Calculated properties

r2SCAN gives Cr₇N (P4/nmm) a net magnetic moment of 0.00 μB per atom. r²SCAN+U+rVV10 predicts that Ni₂PdSnO₅ (Pm) has a net magnetic moment of 0.01 μB per atom. r²SCAN+U predicts that TiIrF₅ (P1̄) has a net magnetic moment of 0.00 μB per atom. r2SCAN predicts that Co₅NiPt₂ (P4/mmm) has a net magnetic moment of 1.42 μB per atom. r2SCAN gives CoPb (P6/mmm) a net magnetic moment of 0.04 μB per atom. r2SCAN gives Sc₂ZrO₅ (Cc) a net magnetic moment of 0.00 μB per atom. r2SCAN gives Ba₂MoTcO₆ (P4/mmm) a net magnetic moment of 0.10 μB per atom. r²SCAN+rVV10 predicts that RhZn3Sb3 (C2/m) has a net magnetic moment of 0.00 μB per atom. r2SCAN predicts that Tb₉Er₉CrFe₂Te₆ (P6̄2m) (remark: 4f moments left out) has a net magnetic moment of 0.13 μB per atom. r²SCAN+rVV10 gives Bi₂PoTe₂ (C2/m) a net magnetic moment of 0.00 μB per atom. r²SCAN+rVV10 predicts that LaAuSb2 (P4/nmm) has a net magnetic moment of 0.00 μB per atom. r²SCAN+D4 predicts that As₂Se₃ (diarsenic triselenide) (R3̄m) has a net magnetic moment of 0.00 μB per atom.